First-principles data

formula  space group  system  method  density of states within about 0.2 eV of the Fermi level [states/eV per atom]
InCuTiMg  P4mm, tetragonal  (110) facet, slab thickness = 4.3 Å  HSE06  0.613